Calculated properties

CCSD(T)//ωB97X-D3(BJ) predicts that the gas-phase dissociation SnMe2(iPr) → SnMe(iPr) + CH3 (remark: not checked against measurements) has a bond dissociation energy (BDE) at 0 K of 1.70 eV.

B2GP-PLYP-D3(BJ)//ωB97X-D3(BJ) gives the gas-phase dissociation Co(MeCp)(chd) → Co(MeCp) + chd (chd: 1,3-cyclohexadiene) (remark: not checked against measurements) a bond dissociation energy (BDE) at 0 K of 3.67 eV.

B2GP-PLYP-D3(BJ)//ωB97X-D3(BJ) gives the isolated Pt(CO)$_{2}$(py) complex splitting into Pt(CO)$_{2}$ and pyridine (py: pyridine) (remark: not checked against measurements) a bond dissociation energy (BDE) at 0 K of 0.72 eV.

ωB97M-V//ωB97X-D3(BJ) gives the gas-phase dissociation SbCl2(NHtBu) → SbCl2 + NHtBu (remark: not checked against measurements) a bond dissociation energy (BDE) at 0 K of 2.69 eV.